DFT results

1. CaTiO3 (R-3): PBEsol+DMFT largest persistent d-electron local moment in the paramagnet 0.000 μB, maximum instantaneous local moment of a d shell 1.165 μB
2. CsCl-type CoGa, substitutional Fe on the Ga site, 1 in every 16 substituted: PBEsol+DMFT largest persistent d-electron local moment in the paramagnet 2.520 μB, maximum instantaneous local moment of a d shell 2.720 μB
3. Mn2FeSi (I4/mmm, #139), neutral Mn vacancy (next to 4 Fe and 4 Mn), periodic cell with 32 atoms: PBEsol+DMFT largest persistent d-electron local moment in the paramagnet 3.238 μB, maximum instantaneous local moment of a d shell 3.465 μB
4. MoInO4 (P2_1/c, #14), substitutional N on the O site (site 1 of 4), 1 in every 32 substituted: PBEsol+DMFT largest persistent d-electron local moment in the paramagnet 0.827 μB, maximum instantaneous local moment of a d shell 1.692 μB
5. Cr2C (R-3m), P substituting for C, 25% P: PBEsol+DMFT largest persistent d-electron local moment in the paramagnet 0.384 μB, maximum instantaneous local moment of a d shell 2.013 μB
6. TiPt2Se3Te3 (P3m1, #156): PBEsol+DMFT largest persistent d-electron local moment in the paramagnet 0.397 μB, maximum instantaneous local moment of a d shell 1.503 μB
7. Co2Ga2Sn (P-3m1), (0001) surface, 4.9 Å film: PBEsol+DMFT largest persistent d-electron local moment in the paramagnet 0.239 μB, maximum instantaneous local moment of a d shell 1.401 μB, quasiparticle mass enhancement 1.391
8. B-V2O5 (C2/c, #15), substitutional C on the O site (site 1 of 3), 10% C substitution: PBEsol+DMFT largest persistent d-electron local moment in the paramagnet 0.113 μB, maximum instantaneous local moment of a d shell 1.521 μB